Calculated properties

NbCoTe2 (P3m1), neutral Co_Nb center, periodic cell with 36 atoms / rVV10 (remark: doubtful: the moment doesn't fit the electron count, so bands are partly filled on this k-mesh) / net spin magnetisation per cell: 3.75 μB / maximum local spin moment: 1.927 μB
Li5HF4 (R-3m), neutral V_Li center (site 2 of 3), periodic cell with 40 atoms / r2SCAN+rVV10 / net spin magnetisation per cell: 1 μB / maximum local spin moment: 0.250 μB